Within MS2, ordered Cd<sub>0.5</sub>Zn<sub>0.5</sub>Te (space group P-4m2) (+1.6% [001] uniaxial strain, lateral dimensions fixed) is found to have a conduction-band effective mass of 0.09 m₀.